Calculated properties

Calculations on BaGeO3 (C2/c) with r2SCAN shifted to the HSE06 gap yield a direct absorption edge (α = 1 μm⁻¹) of 5.63 eV, a calculated E_onset − Eg of 0.48 eV, a direct absorption edge (α = 10 μm⁻¹) of 6.40 eV, an α_dir(589 nm) of 0.00 per μm and a theoretical maximum power conversion efficiency of a 0.5 μm thick solar cell from direct absorption of 0.0 %.

With r2SCAN+rVV10 shifted to the HSE06 gap, we obtain for C17H14O3S (P-1, no. 2) a direct absorption edge (α = 1 μm⁻¹) of 3.91 eV, a calculated E_onset − Eg of 0.11 eV, a direct absorption edge (α = 10 μm⁻¹) of 4.01 eV, an α_dir(589 nm) of 0.00 per μm and a theoretical maximum power conversion efficiency of a 0.5 μm thick solar cell from direct absorption of 0.1 %.

With r2SCAN+U shifted to the HSE06 gap, we obtain for Ca2FeSbO6 (I4/m, no. 87) a direct absorption edge (α = 1 μm⁻¹) of 4.09 eV, a calculated E_onset − Eg of 0.55 eV, a direct absorption edge (α = 10 μm⁻¹) of 4.37 eV, an α_dir(589 nm) of 0.00 per μm and a theoretical maximum power conversion efficiency of a 0.5 μm thick solar cell from direct absorption of 0.0 %.

With r2SCAN shifted to the HSE06 gap, we obtain for Li2RaMg(PO4)2 (P-3, no. 147) a direct absorption edge (α = 1 μm⁻¹) of 8.21 eV, a calculated E_onset − Eg of 1.06 eV, a direct absorption edge (α = 10 μm⁻¹) of 8.60 eV, an α_dir(589 nm) of 0.00 per μm and a theoretical maximum power conversion efficiency of a 0.5 μm thick solar cell from direct absorption of 0.0 %.

Calculations on Sr2CuF7 (C2/c) with r2SCAN shifted to the HSE06 gap yield a direct absorption edge (α = 1 μm⁻¹) of 2.97 eV, a calculated E_onset − Eg of 0.07 eV, a direct absorption edge (α = 10 μm⁻¹) of 5.09 eV, an α_dir(589 nm) of 0.00 per μm and a theoretical maximum power conversion efficiency of a 0.5 μm thick solar cell from direct absorption of 4.7 %.

With r2SCAN shifted to the HSE06 gap, we obtain for penkvilksite-1M (Na2TiSi4O11·2H2O) a direct absorption edge (α = 1 μm⁻¹) of 5.27 eV, a calculated E_onset − Eg of 0.01 eV, a direct absorption edge (α = 10 μm⁻¹) of 5.41 eV, an α_dir(589 nm) of 0.00 per μm and a theoretical maximum power conversion efficiency of a 0.5 μm thick solar cell from direct absorption of 0.0 %.

Calculations on Na2Pb(SeO4)2 (R-3m, no. 166) with r2SCAN shifted to the HSE06 gap+SOC yield a direct absorption edge (α = 1 μm⁻¹) of 5.47 eV, a calculated E_onset − Eg of 0.68 eV, a direct absorption edge (α = 10 μm⁻¹) of 5.47 eV, an α_dir(589 nm) of 0.00 per μm and a theoretical maximum power conversion efficiency of a 0.5 μm thick solar cell from direct absorption of 0.0 %.

Calculations on Cs3CeEr2S6 (C2/m, no. 12) with r2SCAN+rVV10 shifted to the HSE06 gap (remark: 4f levels left out) yield a direct absorption edge (α = 1 μm⁻¹) of 5.15 eV, a calculated E_onset − Eg of 2.36 eV, a direct absorption edge (α = 10 μm⁻¹) of 5.26 eV, an α_dir(589 nm) of 0.00 per μm and a theoretical maximum power conversion efficiency of a 0.5 μm thick solar cell from direct absorption of 2.8 %.

With r2SCAN+rVV10 shifted to the HSE06 gap, we obtain for K2TlIrBr6 (R-3, no. 148) a direct absorption edge (α = 1 μm⁻¹) of 2.85 eV, a calculated E_onset − Eg of 0.17 eV, a direct absorption edge (α = 10 μm⁻¹) of 3.50 eV, an α_dir(589 nm) of 0.00 per μm and a theoretical maximum power conversion efficiency of a 0.5 μm thick solar cell from direct absorption of 5.9 %.

Calculations on Ca2MnO4 (Pbam, no. 55) with r2SCAN+U shifted to the HSE06 gap yield a direct absorption edge (α = 1 μm⁻¹) of 3.32 eV, a calculated E_onset − Eg of 0.52 eV, a direct absorption edge (α = 10 μm⁻¹) of 3.50 eV, an α_dir(589 nm) of 0.00 per μm and a theoretical maximum power conversion efficiency of a 0.5 μm thick solar cell from direct absorption of 1.8 %.

With r2SCAN+rVV10 shifted to the HSE06 gap, we obtain for K3Cu3Nb2S8 (C2/c, no. 15) a direct absorption edge (α = 1 μm⁻¹) of 3.07 eV, a calculated E_onset − Eg of 0.22 eV, a direct absorption edge (α = 10 μm⁻¹) of 3.18 eV, an α_dir(589 nm) of 0.00 per μm and a theoretical maximum power conversion efficiency of a 0.5 μm thick solar cell from direct absorption of 3.6 %.

Calculations on C8H20Br4N2Pb (P21/c) with r2SCAN+rVV10 shifted to the HSE06 gap yield a direct absorption edge (α = 1 μm⁻¹) of 3.31 eV, a calculated E_onset − Eg of 0.00 eV, a direct absorption edge (α = 10 μm⁻¹) of 4.09 eV, an α_dir(589 nm) of 0.00 per μm and a theoretical maximum power conversion efficiency of a 0.5 μm thick solar cell from direct absorption of 2.1 %.

With r2SCAN+rVV10 shifted to the HSE06 gap, we obtain for FrAu3S2 (P-3m1, no. 164) a direct absorption edge (α = 1 μm⁻¹) of 2.84 eV, a calculated E_onset − Eg of 0.14 eV, a direct absorption edge (α = 10 μm⁻¹) of 3.40 eV, an α_dir(589 nm) of 0.00 per μm and a theoretical maximum power conversion efficiency of a 0.5 μm thick solar cell from direct absorption of 6.1 %.

Calculations on Sc(NH3)2Br3 (P-1) with r2SCAN+rVV10 shifted to the HSE06 gap yield a direct absorption edge (α = 1 μm⁻¹) of 4.77 eV, a calculated E_onset − Eg of 0.20 eV, a direct absorption edge (α = 10 μm⁻¹) of 4.91 eV, an α_dir(589 nm) of 0.00 per μm and a theoretical maximum power conversion efficiency of a 0.5 μm thick solar cell from direct absorption of 0.0 %.

With r2SCAN shifted to the HSE06 gap, we obtain for Cs2Na2B10O17 (C2/c) a direct absorption edge (α = 1 μm⁻¹) of 7.41 eV, a calculated E_onset − Eg of 0.95 eV, a direct absorption edge (α = 10 μm⁻¹) of 8.26 eV, an α_dir(589 nm) of 0.00 per μm and a theoretical maximum power conversion efficiency of a 0.5 μm thick solar cell from direct absorption of 0.0 %.

With r2SCAN+rVV10 shifted to the HSE06 gap, we obtain for C15H15F3N2O2S (P-1) a direct absorption edge (α = 1 μm⁻¹) of 3.85 eV, a calculated E_onset − Eg of 0.08 eV, a direct absorption edge (α = 10 μm⁻¹) of 3.86 eV, an α_dir(589 nm) of 0.00 per μm and a theoretical maximum power conversion efficiency of a 0.5 μm thick solar cell from direct absorption of 0.2 %.